* ZnEt2 adsorbed on bare C54-TiSi2(001), associative (non-dissociative) adsorption at 0.64 nm⁻²: rev-vdW-DF2 (remark: the thin slab distorts; the surface is metastable, as it has a lower form) shortest interfacial Zn-Ti bond, adsorbate Zn to substrate Ti 2.79 angstrom